Simulation summary

- Ta2VNi (P4/mmm): r2SCAN (remark: without LO-TO splitting) highest optical phonon frequency at Γ 274 1/cm